Relaxed structures from a DFT study of an O vacancy holding one H in amorphous Ga-Zn oxide (Ga:Zn = 2:1)

They can include metastable forms and reference structures, such as a clean host or a free molecule. Learned potentials proposed many of the starting structures, and made any amorphous part.

A periodic cell (Ga48HO95Zn24, charge +1), relaxed in HSE06:
168
Lattice="12.8389 0 0 0 12.8389 0 0 0 12.8389" pbc="T T T"
O 1.456 4.022 0.013
O 11.342 10.721 0.086
Zn 9.328 7.911 0.173
Zn 4.363 8.183 0.231
Ga 12.472 4.184 0.311
O 0.568 12.615 0.255
O 11.797 2.323 0.388
O 5.816 9.527 0.518
O 5.18 12.287 0.515
O 4.823 6.32 0.57
O 6.951 4.621 0.752
O 9.304 12.587 0.813
Ga 10.096 1.5 0.868
Zn 2.744 2.842 0.931
Zn 3.395 11.282 0.917
Ga 12.787 1.065 1.377
Ga 7.237 2.876 1.351
O 7.77 7.671 1.386
O 3.2 9.246 1.356
O 10.813 8.129 1.48
Ga 1.432 8.847 1.73
Ga 11.38 9.876 1.718
O 9.014 2.695 1.778
O 11.737 4.774 1.92
Ga 11.879 6.661 1.9
Ga 6.915 9.186 1.932
Ga 7.375 5.984 1.98
O 1.37 1.938 2.082
O 3.981 3.808 2.131
Ga 4.439 5.603 2.187
O 0.85 7.129 2.204
O 7.371 10.968 2.235
O 11.233 0.845 2.405
O 0.254 10.141 2.403
Ga 8.933 11.873 2.483
Zn 5.76 12.07 2.497
Zn 10.107 4.066 2.581
O 6.4 2.407 2.938
O 8.909 5.554 2.86
O 10.213 10.666 2.902
O 3.879 11.525 2.857
O 6.01 5.806 3.153
Zn 4.002 9.5 3.189
O 3.465 6.611 3.32
Ga 1.729 6.155 3.537
O 5.844 8.924 3.451
Ga 4.756 2.985 3.611
O 8.751 0.433 3.73
Ga 1.752 2.541 3.737
O 11.233 6.744 3.914
O 2.242 9.276 3.92
O 3.416 1.711 4.033
O 1.566 4.375 3.953
Ga 10.496 1.06 4.078
O 5.743 0.093 4.21
Ga 9.415 6.739 4.176
Ga 0.892 10.549 4.151
Ga 7.129 1.262 4.304
O 8.686 8.435 4.347
Ga 3.528 12.665 4.321
O 10.297 2.974 4.379
O 1.6 12.239 4.427
Zn 10.138 9.898 4.686
H 11.117 3.233 4.827
Zn 5.08 6.045 4.852
Ga 6.957 8.812 4.928
O 0.58 2.339 5.128
O 4.895 4.065 5.073
O 1.04 6.828 5.093
O 12.18 10.055 5.087
O 11.385 0.362 5.445
Ga 12.154 6.194 5.459
Zn 2.422 8.139 5.496
Zn 0.456 0.479 5.643
Zn 8.798 3.756 5.648
O 7.367 2.462 5.654
Ga 0.58 4.134 5.675
O 8.96 5.721 5.69
O 6.502 7.322 6.008
O 6.734 10.259 6.015
O 3.802 6.89 6.122
O 9.494 10.911 6.139
O 3.886 12.158 6.118
Zn 5.733 3.313 6.594
Ga 12.596 9.068 6.582
O 1.516 9.368 6.657
Zn 10.908 11.903 6.742
O 11.735 7.421 6.809
Ga 5.339 11.159 6.803
O 1.873 4.277 6.977
Ga 8.039 6.713 6.969
Ga 3.105 5.625 7.245
Zn 5.087 7.963 7.259
Zn 8.26 10.139 7.32
O 1.144 0.082 7.401
O 9.583 3.393 7.408
O 8.92 8.246 7.422
O 4.434 9.71 7.459
Ga 2.969 0.024 7.586
O 4.367 4.425 7.896
O 3.722 1.601 8.032
O 11.617 9.673 7.996
Zn 2.595 9.85 8.064
O 5.896 12.328 8.129
Ga 10.567 8.021 8.27
O 6.546 2.959 8.393
Zn 2.818 3.206 8.387
O 7.544 5.687 8.386
Ga 10.522 4.561 8.455
O 2.151 6.565 8.543
O 11.518 12.325 8.54
Ga 8.345 2.762 8.63
O 12.308 4.328 8.569
Zn 5.464 1.352 8.782
O 4.85 6.991 8.932
Zn 5.847 4.891 9
O 10.137 6.284 8.98
O 2.665 11.678 9.04
Ga 0.653 12.446 9.147
Ga 0.718 5.576 9.177
O 7.785 10.511 9.17
O 8.58 1.086 9.355
Ga 10.303 0.464 9.608
Ga 11.35 10.563 9.626
Zn 0.166 2.726 9.767
Ga 6.521 11.755 9.779
O 11.195 2.029 9.859
O 1.718 4.044 9.893
O 9.151 4.03 9.916
O 2.546 9.142 9.866
Ga 3.229 7.439 9.958
O 10.333 9.001 9.954
O 1.087 1.066 10.15
Ga 8.491 6.042 10.068
O 12.598 6.795 10.19
O 7.691 7.826 10.168
Ga 5.975 7.392 10.358
Ga 8.589 9.401 10.388
O 0.13 11.06 10.397
Ga 3.346 10.66 10.531
O 5.797 0.718 10.577
O 10.194 11.769 10.632
O 5.178 10.815 10.746
O 6.524 5.592 10.814
Ga 10.276 3.052 11.08
O 4.582 8.076 11.211
Ga 11.271 6.154 11.302
O 2.366 6.475 11.313
Zn 7.708 1.029 11.389
O 11.535 4.293 11.484
Ga 2.532 4.655 11.493
O 7.538 11.854 11.538
O 4.236 4.051 11.655
O 9.512 6.453 11.662
Zn 1.901 0.496 11.79
Zn 0.784 7.506 11.821
O 9.356 1.842 12.013
O 2.516 11.362 12.015
O 8.776 9.651 12.227
Ga 5.052 1.046 12.281
Ga 5.601 5.012 12.327
Ga 0.334 10.914 12.291
Ga 9.62 11.314 12.321
Ga 6.129 11.006 12.38
O 3.34 1.462 12.581
O 6.558 1.946 12.801
O 12.335 6.328 12.836
O 0.785 9.153 12.795
